DFT results

Compound; Symmetry; Method; Remark; ThCl4–HfCl4 mixing energy (I41/amd endmembers as reference) [meV/atom]
hafnium thorium chloride HfThCl8; I-4m2; HSE06; doubtful: it includes the strain energy of another functional's geometry; 18.56